Calculated properties

Crystal; Symmetry; System; Theory; Remark; Result; experiment
MgCdZn4Se2Te4; C222; sheared by +2.4% between the [100] and [010] axes; DFT-r2SCAN; -; "strain energy 1.328 meV per atom; τ_shear 0.626 GPa"; -
TaNiCo4; F-43m; -; DFT-HSE06; -; calculated electronic band gap 0.00 eV; -
monoclinic wolframite scandium niobate; -; -; DFT-r2SCAN; -; average nearest-neighbor distance at the 6-coordinate Sc site 2.125 Å; -
B6Sb5P; P31m; -; DFT-PBEsol; doubtful; low-frequency dielectric constant 11.8; -
Cd2V2O7; C2/m; -; DFT (LDA); -; calculated electronic band gap 2.38 eV; -
ScAuOSe; Cmme; -; DFT-HSE06; -; calculated electronic band gap 0.65 eV; -
TaRuPtNi; Pmmm; -; HISS; -; "N(E) within ~0.2 eV of EF 0.561 states/eV per atom; Fermi velocity averaged over the Fermi surface 3.748 10⁵ m/s"; -
GaSb; P42/mnm; -; DFT-r2SCAN; -; "density 5.206 g/cc; ⟨dNN⟩ 2.644 Å; lattice parameter a 7.501 Å; lattice constant c 4.341 Å; average nearest-neighbor distance at the 4-coordinate Sb site 2.664 Å"; GaSb (F-43m): density = 5.62 g/cm³ (298 K)